Simulation summary

[r²SCAN] ordered Ga0.5Al0.5B2N3 [No. 8], neutral vacant nitrogen site (VN) (site 4 of 6), 36-site supercell: calculated widest gap near the Fermi level = 1.540 eV, calculated gap between filled and empty levels = 0.304 eV
[MACE-MPA-0 (machine-learned potential)] Ag2FeNi3O8 [No. 166]: volume = 11.5 Å³ per atom
[GGA-PBE] willemite-II silicon nitride [No. 220], gallium on the silicon site (GaSi), 1 of 12 replaced: largest spin moment on one atom = 0.072 μB
[WC] ordered Na0.5Li0.5AlSe2 [No. 20], neutral fluorine at an interstitial site (F_i), 32-site supercell (remark: doubtful): net spin moment of the cell = 0.000 μB, largest spin moment on one atom = 0.000 μB
[SevenNet-0 (machine-learned potential)] BAs, Ge substituting for B in a sheet, 1 in 16: substitution energy = -0.88 eV
[revPBE] SnSi5C6 [No. 146], neutral vacant silicon site (VSi) (site 3 of 3), 24-site supercell (remark: doubtful: the moment doesn't fit the electron count, so bands are partly filled on this k-mesh): calculated widest gap near the Fermi level = 1.512 eV, calculated gap between filled and empty levels = 0.000 eV
[GGA-PBEsol] TaNbS8 [P422]: volume = 18.2 Å³ per atom
[PET-OMat-S (machine-learned potential)] EuFe2As2 [I4/mmm], (101) surface, 3.7 Å film: surface energy = 0.93 J/m²
[GGA-PBE] NaBiF2Br2 [No. 99], ε_biaxial = +2%, strain plane (001): calculated widest gap near the Fermi level = 1.716 eV, calculated gap between filled and empty levels = 1.716 eV
[GGA-PBEsol] orthorhombic lead(II) chloride (010) surface, 6.7 Å thick: calculated smallest direct gap = 2.699 eV; vs observed: bulk PbCl2 (orthorhombic, Pnma): band gap = 4.88 eV (298 K)
[AM05] TiSn2S6 [No. 12] (remark: doubtful: the gap is so narrow that the bands may be inverted): electron effective mass = 1.25 electron masses
[HSE] PbHfS3 (010) surface [No. 62], 5.7 Å thick: electron affinity = 3.77 eV